Calculated properties

Ni<sub>2</sub>AuSn (Fm-3m) by PBEsol (remark: without LO-TO splitting) -> ω<sub>max</sub>(Γ) 200 cm⁻¹